[r²SCAN+D4] TiIrBi in F-43m, #216: ρ = 12.22 g/cc, formation energy ΔEcp relative to the most competing phases = 80 meV per atom
[r²SCAN+rVV10] caesium metaarsenite in Cc, #9: cell volume per atom = 22 Å3/atom